Computed values

cobalt metaphosphate (CoP₂O₆) (space group P3̄1m)
functional: HSE06
remark: not the ground state
lowest q = 0 optical phonon frequency ν_opt (minus sign if imaginary): 209.5 cm^-1

Zr4PtAg (space group P4/mmm)
functional: rev-vdW-DF2
average DOS within approximately ±0.4 eV of the Fermi level: 0.667 states/eV per atom

Y₃CuZn₃Si₂ (space group P6̄2m)
functional: r2SCAN
theoretical VBM–CBM gap: 0.0 eV

manganese distannide (MnSn₂) (space group I4/mcm)
functional: LDA
average DOS within approximately ±0.4 eV of the Fermi level: 0.736 states/eV per atom
electron spin polarization in an energy window around EF: -23.69 %
maximum local spin moment: 2.453 μB
experiment: ordered moment 2.3 μB (tetragonal, for Mn, neutron diffraction)

BaCoNiAs₂ (space group I4̄m2)
functional: HSE06
remark: doubtful: it relaxed to a cell whose proportions differ from the given one's by over 8%
elastic stiffness coefficient c13: 46.60 GPa
elastic stiffness coefficient c33: 74.69 GPa
elastic stiffness coefficient c44: 46.15 GPa
maximum local spin moment: 1.960 μB
νH: 0.241
longitudinal acoustic velocity (polycrystalline average): 4.117 km/s

Si₃CSn₂ (space group Imm2), (100) in-plane biaxial strain of +0.75%
functional: PBEsol
lowest q = 0 optical phonon frequency ν_opt (minus sign if imaginary): 59.62 cm^-1

ZnTi2Mo (space group P4/mmm)
functional: HSE06
average DOS within approximately ±0.2 eV of the Fermi level: 0.684 states/eV per atom
average Fermi velocity: 4.044 10⁵ m/s

Ca₂ZnAsSb (space group Cmc2₁)
functional: r2SCAN
V/N: 26 A^3/atom

ordered Sn₀.₅Ge₁.₅Pb₃ (space group I4̄m2)
functional: r2SCAN
lowest q = 0 optical phonon frequency ν_opt (minus sign if imaginary): 14.31 cm^-1

CaNb2Ru3 (space group P4/mmm)
functional: PBEsol
average DOS within approximately ±0.2 eV of the Fermi level: 0.468 states/eV per atom
G_Hill: 73.00 GPa
aggregate Young's modulus Y (VRH): 187.8 GPa
elastic stiffness coefficient c11: 294.9 GPa
elastic stiffness coefficient c12: 97.80 GPa
elastic stiffness coefficient c13: 87.06 GPa

Na₂MgZrSe₄ (space group P2/m)
functional: PBEsol
lowest q = 0 optical phonon frequency ν_opt (minus sign if imaginary): 48.49 cm^-1

Hf₂GaN (space group R3m), under 5 GPa pressure
functional: PBEsol
phonon contribution to the basal-plane electrical resistivity at 300 K: 17.18 μΩ-cm
phonon contribution to the c-axis resistivity at 300 K: 32.14 μΩ-cm
e-ph coupling constant: 0.327
electronic MFP λe (T = 300 K): 8.078 nm